First-principles data

| compound | theory | d(Y-Cl) for the reacting bond of reactant 1 [Å] | Mayer bond index for the Y-Cl bond that reacts in the first reactant | Hirshfeld partial charge on the Y atom of the first reactant [e] | internuclear distance of the reacting H–N bond in the second reactant [Å] | Mayer bond order of the reacting H-N bond in the second reactant |
|---|---|---|---|---|---|---|
| protolysis reaction YCl3(g) + (CH3)3CNH2(g) → Y((CH3)3CNH)Cl2(g) + HCl(g) | ωB97X-D3(BJ) | 2.43 | 1.02 | 0.87 | 1.02 | 0.99 |